First-principles data

a 5-atom Pt cluster on bare TiC(100), lowest form found, unreacted with the surface; DFT-PBEsol (remark: the same calculation in r2SCAN+rVV10 missed its lab check; a larger cell may hold a lower, longer shape; the program warned about an electronic state); cohesive energy per atom of the adsorbed cluster, including its bonding to the surface, vs. free atoms (positive = bound): 5.87 eV
Mo_n (n = 2) on bare rutile-phase TiO2(110), minimum-energy configuration found, non-reacted with the surface; HSE06+D3(BJ)//r2SCAN+rVV10 (remark: the same calculation in r2SCAN+rVV10 missed its lab check; depends on the slab's thickness); cohesive energy per atom of the adsorbed cluster, including its bonding to the surface, vs. free atoms (positive = bound): 3.13 eV
Sn_4 cluster on monolayer MoTe2, minimum-energy configuration found, non-reacted with the surface; rev-vdW-DF2 (remark: the same calculation in r2SCAN+rVV10 missed its lab check; the program warned about an electronic state); cohesive energy per atom of the adsorbed cluster, including its bonding to the surface, vs. free atoms (positive = bound): 2.54 eV
2-atom Sn nanocluster on the (101) face of α-cristobalite SiO2 carrying 2.4 Me3SiO groups/nm² and 2.4 OH groups/nm², minimum-energy configuration found, non-reacted with the surface; r2SCAN+rVV10 (remark: this method missed its lab check; may include a change of the surface itself; an atom lies within the surface); cohesive energy per atom of the adsorbed cluster, including its bonding to the surface, vs. free atoms (positive = bound): 1.57 eV
a 4-atom Sb cluster on 4H-SiC(0001), with one H on each top Si atom, lowest form found, unreacted with the surface; HSE06+D3(BJ)//r2SCAN+rVV10 (remark: the same calculation in r2SCAN+rVV10 missed its lab check); cohesive energy per atom of the adsorbed cluster, including its bonding to the surface, vs. free atoms (positive = bound): 2.47 eV; reaction energy for dissociation into adsorbed fragments of 2 and 2 atoms: 3.45 eV
cluster of 2 tin atoms on a bare (10-10)-oriented wurtzite ZnO substrate, minimum-energy configuration found, non-reacted with the surface; DFT-PBEsol (remark: the same calculation in r2SCAN+rVV10 missed its lab check; the program warned about an electronic state); cohesive energy per atom of the adsorbed cluster, including its bonding to the surface, vs. free atoms (positive = bound): 2.99 eV
2-atom Mo cluster on bare β-Si3N4(0001), minimum-energy configuration found, non-reacted with the surface; HSE06+D3(BJ)//r2SCAN+rVV10 (remark: the same calculation in r2SCAN+rVV10 missed its lab check; an atom lies within the surface; the surface is metastable, as it has a lower form); cohesive energy per atom of the adsorbed cluster, including its bonding to the surface, vs. free atoms (positive = bound): 5.20 eV
Bi_2 on ML 1T-SnS2, minimum-energy configuration found, non-reacted with the surface; DFT-PBEsol (remark: the same calculation in r2SCAN+rVV10 missed its lab check); cohesive energy per atom of the adsorbed cluster, including its bonding to the surface, vs. free atoms (positive = bound): 1.89 eV
Pt_3 cluster on monolayer MoSe2, minimum-energy configuration found, non-reacted with the surface; DFT-PBEsol (remark: the same calculation in r2SCAN+rVV10 missed its lab check; the program warned about an electronic state); cohesive energy per atom of the adsorbed cluster, including its bonding to the surface, vs. free atoms (positive = bound): 3.92 eV
Sb_3 cluster on the bare buckled-dimer Si(100) surface in its p(2×2) cell, minimum-energy configuration found, non-reacted with the surface; rev-vdW-DF2 (remark: the same calculation in r2SCAN+rVV10 missed its lab check); cohesive energy per atom of the adsorbed cluster, including its bonding to the surface, vs. free atoms (positive = bound): 3.35 eV
graphene-supported Nb_2 cluster, minimum-energy configuration found, non-reacted with the surface; DFT-PBEsol (remark: the same calculation in r2SCAN+rVV10 missed its lab check; the program warned about an electronic state); cohesive energy per atom of the adsorbed cluster, including its bonding to the surface, vs. free atoms (positive = bound): 3.48 eV
a 5-atom Sn cluster on Ag(111), lowest form found, unreacted with the surface; DFT-PBEsol (remark: the same calculation in r2SCAN+rVV10 missed its lab check; the program warned about an electronic state); cohesive energy per atom of the adsorbed cluster, including its bonding to the surface, vs. free atoms (positive = bound): 3.80 eV